DFT results

| crystal | symmetry | system | theory | remark | result |
|---|---|---|---|---|---|
| RuWNiCuAl4 | Fmm2 | - | r2SCAN | doubtful: the cell and its end members may not have kept one structure | energy of mixing ΔE_mix (reference states: Ru2NiCuAl4 and W2NiCuAl4, both in space group Pmmm) 27.85 meV/atom |
| PbSr4O5 | I4, tetragonal | neutral Pb_Sr, 30-atom host supercell, chemical potentials taken from the elemental phases | r2SCAN+rVV10 | doubtful: it includes the strain energy of another functional's geometry | defect formation enthalpy ΔHf 3.83 eV |